Simulation summary

| Compound | Space group | Case | Theory | Remark | Surface energy per unit area [J/m^2] |
|---|---|---|---|---|---|
| calcium iron copper arsenide (Ca₃Fe₂Cu₂As₄) | Pm, no. 6 | (001)-oriented surface | r2SCAN | - | 0.51 |
| vanadium tungsten silicide (VW₄Si₃) | I4/mcm, no. 140 | (100)-oriented surface | r2SCAN | - | 2.51 |
| MgB4O7 | Iba2 | (101) surface | r2SCAN+rVV10 | perhaps lowered by a distortion | 1.05 |
| Zn₂ScAlSeS₄ | R3m, no. 160 | (10-11)-oriented surface | r2SCAN+rVV10 | - | 0.58 |
| scandium iridium tin boride (Sc₂Ir₅SnB₂) | P4/mbm, no. 127 | (311)-oriented surface | r2SCAN | - | 1.93 |
| MgAl₆As₄Te₄ | F-43m, no. 216 | (100)-oriented surface | r2SCAN | may be polar | 0.70 |
| lead tin selenide (PbSnSe₂) | R-3m, no. 166 | (10-14)-oriented surface | r2SCAN+rVV10 | - | 0.35 |
| scandium zirconium tantalum carbide (ScZrTa₃C₅) | I4mm, no. 107 | (112)-oriented surface | r2SCAN | - | 1.88 |
| Mg3MoN4 | P1 | (13-2) surface | r2SCAN | - | 1.16 |
| Ti₂Mn₃Al intermetallic | P6₃/mmc, no. 194 | (20-23)-oriented surface | r2SCAN | - | 2.13 |
| TaIrSi | Pnma | (112) surface | r2SCAN | - | 2.42 |
| potassium lithium barium hydride (KLi₄Ba₃H₁₁) | P2₁2₁2₁, no. 19 | (100)-oriented surface | r2SCAN | - | 0.48 |
| barium chloride | I4₁/amd, no. 141 | (100)-oriented surface | r2SCAN+rVV10 | - | 0.25 |
| ScNi₂Pd₄ intermetallic | Cmmm, no. 65 | (001)-oriented surface | r2SCAN | - | 1.83 |
| VBi₃ intermetallic | Pnma, no. 62 | (101)-oriented surface | r2SCAN+rVV10 | - | 0.37 |
| calcium manganite | Pnma, no. 62 | (210)-oriented surface | r2SCAN | - | 1.56 |